With r2SCAN, we obtain for amorphous Ru37Ta37N26 (remark: not checked against measurements; a learned potential made the glass) a density of 13.24 g/cm³ and a rough bulk modulus of 230 GPa.
With r2SCAN+rVV10, we obtain for polar orthorhombic (Pca21) Hf0.5Zr0.5O2 with Ca on 3.12% of the cation sites and compensating vacancies on 1.56% of the O sites ((001) film at +3% biaxial strain, one quasi-random Zr16Hf15CaO63 cell) a density (ρ) of 7.655 g/cm³ and an effective polar optical phonon frequency of 269 cm^-1.